Calculated properties

Formula  Case  Functional  Remark  Tensile surface stress along the 4.99 Å in-plane lattice vector (compression negative) [N/m]  Transverse surface stress (90° to the 4.99 Å cell axis, tensile > 0) [N/m]  abs. shear surface stress (along the 4.99 Å cell axis) [N/m]
a free-standing (10-10) film of 9 cation layers cut from α (corundum, R-3c) Ga2O3  indexed on a 5.0 × 5.0 × 13.4 Å cell, bare  r2SCAN+rVV10  not checked against measurements  1.45  0.40  0.05